Computed values

| Crystal | Case | Method | Remark | Result |
|---|---|---|---|---|
| free-standing (-111) slab of monoclinic (P21/c) Hf0.5Zr0.5O2 with 5 cation layers | Hf and Zr in alternate planes, with 4 × (O added as a peroxide) on each face per 44 Å² cell | r²SCAN+rVV10 | not checked against measurements; the k-mesh can miss a band edge | E_vac − E_CBM(bulk) at the surface with the higher vacuum level 4.63 eV; electron affinity from the bulk CBM at the surface with the lower vacuum level 4.58 eV |
| slab model of the orthorhombic Pca21 HfO2 (111) surface (free-standing, 5 cation layers) | polar axis c, with 4 × (O replaced by NH) on each face per 45 Å² cell | r²SCAN+rVV10 | not checked against measurements; sensitive to the arrangement of H; the k-mesh can miss a band edge | electron affinity χ of the positively poled surface, referenced to the bulk conduction band minimum -0.18 eV; EA (bulk band edge, negative polar face) 1.44 eV |
| free-standing (011) slab of monoclinic (P21/c) ZrO2 with 8 cation layers | at -1.5% biaxial strain, bare | one-shot HSE06 on r²SCAN+rVV10 orbitals and geometries | not checked against measurements; the k-mesh can miss a band edge | depth of the bulk conduction band minimum below the mean vacuum level of the two faces 2.56 eV |